PBEsol+DMFT gives Zn5NiO6 (C2/m) (+3% shear strain between [100] and [010]) a largest lasting magnetic moment of any d shell in the paramagnetic regime of 1.887 Bohr magnetons and a maximum instantaneous local moment of a d shell of 1.915 Bohr magnetons.

DFT-PBEsol gives LaYCu2 (P4/mmm) a V/N of 22 Å3/atom.